Simulation summary

A substitutional Re impurity at the Zn site in zincblende ZnS was studied in DFT-HSE06, where its distance between Re and its nearest neighbor S in the 0 charge state equals 2.42 Å, its Re dopant offset from the lattice site at q = 0 equals 0.02 Å, its distance between Re and its nearest neighbor S in the -1 charge state equals 2.38 Å and its Re dopant offset from the lattice site at q = -1 equals 0.09 Å.